r2SCAN+rVV10 predicts that Na3AsO2S2 in #8 has a magnetic moment per atom of 0.0 μB per atom. vdW-DF-cx predicts that GaSi6SCl in P3m1 has a magnetic moment per atom of 0.0 μB per atom. r2SCAN predicts that Pt5AgP in #123 has a magnetic moment per atom of 0.0 μB per atom. r2SCAN+rVV10 gives KZnSn in P63/mmc a magnetic moment per atom of 0.2 μB per atom. r2SCAN predicts that Ca2Pb5Sb in #123 has a magnetic moment per atom of 0.0 μB per atom. r2SCAN predicts that Sc6RuTe2 in #189 has a magnetic moment per atom of 0.0 μB per atom. r2SCAN gives ThZnAsN in #166 a magnetic moment per atom of 0.0 μB per atom. r2SCAN predicts that Zr2Ir in I4/mcm has a magnetic moment per atom of 0.0 μB per atom. r2SCAN gives ZrTiO4 in I41/amd a magnetic moment per atom of 0.0 μB per atom. r2SCAN gives Rb2Al2As2O7 in #164 a magnetic moment per atom of 0.0 μB per atom. r2SCAN gives ThGeSb in P4/nmm a magnetic moment per atom of 0.0 μB per atom. r2SCAN predicts that SrAg4Cd2 in I4/mmm has a magnetic moment per atom of 0.0 μB per atom. r2SCAN+rVV10 predicts that TaNbS in #129 has a magnetic moment per atom of 0.0 μB per atom. r2SCAN+U predicts that La2CoGaO6 in #83 has a magnetic moment per atom of 0.0 μB per atom. rev-vdW-DF2 predicts that Na3PbF6 in R3 (remark: the magnetic order is undecided) has a magnetic moment per atom of 0.1 μB per atom. r2SCAN gives TlNbSBr4 in #5 a magnetic moment per atom of 0.0 μB per atom. r2SCAN+rVV10 gives Ba2Ge in #62 a magnetic moment per atom of 0.0 μB per atom. r2SCAN gives ScNiP in P-62m a magnetic moment per atom of 0.0 μB per atom. r2SCAN+rVV10 gives InAlSe3 in #160 a magnetic moment per atom of 0.0 μB per atom. r2SCAN gives CaWN3 in #12 a magnetic moment per atom of 0.0 μB per atom. r2SCAN+rVV10 predicts that ThCl2 in #164 has a magnetic moment per atom of 0.0 μB per atom. r2SCAN gives Ti2Sn in #11 a magnetic moment per atom of 0.0 μB per atom. r2SCAN+rVV10 predicts that CsInSeCl2 in #62 has a magnetic moment per atom of 0.0 μB per atom. r2SCAN predicts that NiGeSe in P213 has a magnetic moment per atom of 0.0 μB per atom. r2SCAN gives ordered Rb0.5Li0.5Cl in #152 a magnetic moment per atom of 0.0 μB per atom. r2SCAN gives Rb3TaO4 in #59 a magnetic moment per atom of 0.0 μB per atom. HSE06 predicts that Pb2ScSbO6 in #146 has a magnetic moment per atom of 0.0 μB per atom. r2SCAN gives Ta2Si in #140 a magnetic moment per atom of 0.0 μB per atom. PBE predicts that HfBeB in #187 has a magnetic moment per atom of 0.0 μB per atom. r2SCAN+rVV10 predicts that BeV2O6 in #122 has a magnetic moment per atom of 0.0 μB per atom. r2SCAN+rVV10 predicts that WSeBr4 in #9 has a magnetic moment per atom of 0.0 μB per atom. r2SCAN predicts that Lu4Nb3SbO16 in #5 has a magnetic moment per atom of 0.0 μB per atom.